DFT results

At the r2SCAN level, Cd₃In₄Mg₄Zn [P-43m] shows an a of 6.614 Å, a density of 5.506 g/cm3 and an avg. NN distance rNN of 2.796 Å.
According to PET-OMAD-S+D3(BJ) (machine-learned potential), AlO₆ScW [P312] has a lowest zone-center optical phonon frequency (negative if imaginary) of 114.1 cm-1, a Tr(κL)/3 at room temperature of 7.500 W/(m K), a lattice thermal conductivity perpendicular to the c axis at room temperature of 7.766 W/(m K), a lattice contribution to the c-axis thermal conductivity at room temperature of 6.967 W/(m K) and a mean κ_lat of the monoisotopic crystal at room temperature of 7.532 W/(m K).
According to Stillinger-Weber (force field), STeZn₂ [P3m1] (+2.4% biaxial strain in the (11-20) plane) (remark: without LO-TO splitting) has a highest Γ-point phonon frequency of 421 cm-1.
According to LDA, AlCuSe₄Sn [I-4] (-2% biaxial strain in the (001) plane) has a ΔE vs. the undeformed cell of 3.915 meV/atom and a mean biaxial stress (tension positive) of -1.343 GPa.
At the PBEsol level, CaGaGePd [R3m] shows a density of electronic states g(E) within roughly 0.2 eV on either side of the Fermi level of 0.439 states/eV per atom, a Fermi-surface average of vF of 5.911 10⁵ m/s, a GH of 27.13 GPa, a Young's modulus (Voigt–Reuss–Hill average) of 72.09 GPa, an elastic constant C11 of 130.1 GPa and an elastic constant C12 of 76.74 GPa.
At the r2SCAN+D3(BJ) level, TlIn3H4S4 [P1] shows an a of 3.897 Å, a unit-cell edge length b of 6.751 Å, a density of 4.170 g/cm3 and an avg. NN distance rNN of 1.925 Å.
At the PET-OMat-S (machine-learned potential) level, AgPd₂Sn₂ [P3m1] shows a volume per atom of 20.1 Å^3/atom.
At the MACE-MPA-0 (machine-learned potential) level, CdMg₃Se₄ [R-3m] shows a volume per atom of 21.6 Å^3/atom.
At the MS1 level, CsCuF₅ [C2/m] (on the lattice of CsAgF5) (remark: doubtful) shows a density of electronic states g(E) within roughly 0.2 eV on either side of the Fermi level of 0.117 states/eV per atom.
At the PBEsol level, CaCuN [P4₂/mmc] shows an elastic constant C33 of 138.1 GPa, an elastic constant C44 of 41.57 GPa, a ν (Hill average) of 0.281, a longitudinal sound velocity vl (polycrystalline) of 6.330 km s⁻¹, a vt (polycrystal) of 3.495 km s⁻¹ and an elastic Debye temperature θD of 471.2 K.
According to r2SCAN, CaGeS₄Zn [I-4] has an εs of 11.3.
At the r2SCAN-L level, Mg₂Ti₃ [R-3m] (-0.8% biaxial strain in the (0001) plane) shows a density of electronic states g(E) within roughly 0.2 eV on either side of the Fermi level of 1.107 states/eV per atom, a DOS spin polarization near EF of -0.20 % and a maximum atom-resolved spin moment of 0.801 μB.
According to PBEsol, Mg₂STe₃Zn₂ [Pmm2] (+3% uniaxial strain along [100]) has a ΔE vs. the undeformed cell of 3.791 meV/atom and a uniaxial stress σ (positive in tension) of 1.428 GPa.
According to vdW-DF2, F₄In₂Sn [I4/mmm] (remark: without LO-TO splitting) has a highest Γ-point phonon frequency of 305 cm-1.
At the r2SCAN level, Rb2HOBr [P21/m] (+1% uniaxial strain along [001], other dimensions held) (remark: without LO-TO splitting) shows a highest Γ-point phonon frequency of 3766 cm-1.
At the PBEsol level, HgTl [Pm-3m] shows a density of electronic states g(E) within roughly 0.2 eV on either side of the Fermi level of 0.495 states/eV per atom, a Fermi-surface average of vF of 11.62 10⁵ m/s, a GH of 2.40 GPa, a Young's modulus (Voigt–Reuss–Hill average) of 7.04 GPa, an elastic constant C11 of 37.53 GPa and an elastic constant C12 of 36.89 GPa.
At the SevenNet-0 (machine-learned potential) level, CHfSeZr [R3m] shows a volume per atom of 16.3 Å^3/atom.
At the SevenNet-l3i5 (machine-learned potential) level, InGa3SbAs3 [Amm2] shows a lowest zone-center optical phonon frequency (negative if imaginary) of 51.49 cm-1.
At the LDA level, CGeSi₆ [P-42m] (on the lattice of SnSi6C) shows a density of electronic states g(E) within roughly 0.2 eV on either side of the Fermi level of 0.070 states/eV per atom.
According to PBEsol, C₄HfSiZr₂ [P3m1] has a lowest zone-center optical phonon frequency (negative if imaginary) of 45.16 cm-1.
At the LDA level, Cu₂MgY [P4/mmm] shows a volume per atom of 17.0 Å^3/atom.
According to LDA, wurtzite ZnSe [P63mc] (+2% biaxial strain in the (11-20) plane) has a ΔE vs. the undeformed cell of 6.178 meV/atom and a mean biaxial stress (tension positive) of 2.233 GPa.
According to r2SCAN, LiTlCl2 [Cmcm] (+1.5% biaxial strain in the (010) plane) has a ΔE vs. the undeformed cell of 0.943 meV/atom and a mean biaxial stress (tension positive) of 0.386 GPa.
At the SevenNet-l3i5 (machine-learned potential) level, NbCoGe [P63mc] shows a lowest zone-center optical phonon frequency (negative if imaginary) of 115.8 cm-1.
According to PET-OMAD-S (machine-learned potential), AlGeMg₂P [P2₁/m] has a volume per atom of 19.7 Å^3/atom.
According to r2SCAN, Hg₇Se₄Te₃ [R3m] has a density of 9.745 g/cm3, an avg. NN distance rNN of 2.913 Å, an a of 4.149 Å, a lattice constant c of 72.11 Å and an average distance from the Hg site to its 6 nearest neighbors of 2.949 Å.
According to r2SCAN, Y6InBiO2 [Fm-3m] (+1% uniaxial strain along [110]) has a density of 6.712 g/cm3, an avg. NN distance rNN of 2.588 Å, a minimum first-shell coordination distance d_min of In of 3.377 Å, a maximum first-shell In–neighbour separation r_max of 3.418 Å and a mean strain normal to the load axis of -0.343 %.
According to SevenNet-l3i5 (machine-learned potential), AlCo₂NbNiTi [C2/m] (remark: doubtful: the cell and its end members may not have kept one structure) has an excess enthalpy over a mechanical mixture of Cmmm Ti₂Co₂NiAl and Cmmm Nb₂Co₂NiAl of 20.44 meV/atom.
According to r2SCAN+SOC, C₂Nb₄PS [P-6m2] has a density of electronic states g(E) within roughly 0.2 eV on either side of the Fermi level of 0.387 states/eV per atom.
At the r2SCAN level, O₂Rb₂Zn [Ibam] (on the lattice of K2ZnO2) shows an εs of 9.5.
At the EV93 level, MgP₂Sr₂ [Cmc2₁] shows an electron band mass of 0.41 mₑ.
At the optB88-vdW level, Al₂AsIn₃P₄ [R3m] (remark: doubtful: it includes the strain energy of another functional's geometry) shows a formation enthalpy of -0.38 eV atom⁻¹.